DFT results

Compound & Symmetry & System & Theory & Result \\
\hline
orthorhombic VO(SO$_{4}$) & - & - & r²SCAN+U & net magnetic moment μ 0.0 μB per atom \\
YMo2Ga2 & I4/mmm & - & DFT-r2SCAN & interband ε$_{2}$ at 0.5 eV 18; interband ε$_{2}$ at 0.75 eV 15; interband ε$_{2}$ at 1 eV 22; interband ε$_{2}$ at 1.25 eV 30; interband ε$_{2}$ at 1.5 eV 31; interband ε$_{2}$ at 2 eV 27 \\
C$_{2}$H$_{6}$NI$_{2}$ & #2 & - & r²SCAN+rVV10 & Pugh's ductility index (B/G) 2.52; speed of sound (longitudinal) 2.60 km s⁻¹; shear sound velocity 1.33 km s⁻¹; mean sound velocity v$_{m}$ 1.49 km s⁻¹; Debye temperature (Θ$_{D}$) 183 K; minimal lattice thermal conductivity (k$_{min}$) 0.50 W m⁻¹ K⁻¹ \\
Yb$_{2}$Ru$_{3}$RhSi$_{4}$ & #115 & recoil-free γ-ray resonance absorption by ruthenium-99 & DFT-r2SCAN & ⟨δ⟩ relative to Ru metal -0.29 mm/s \\